Computed values

H-passivated Si(100)-2×1 surface made up of H–Si–Si–H dimers, band of the rock of CH3 bonded to C (mixed with the N-C stretch of CH3 bonded to N; the lower in wavenumber of 2 such; one mode per cell) at the reacting site after the step Si-H* + Hf(NEtMe)4 → Si-NEtMe* + HfH(NEtMe)3, cell area 1.2 nm²
functional: rev-vdW-DF2
remark: the product may have lower forms
harmonic wavenumber: 990 cm-1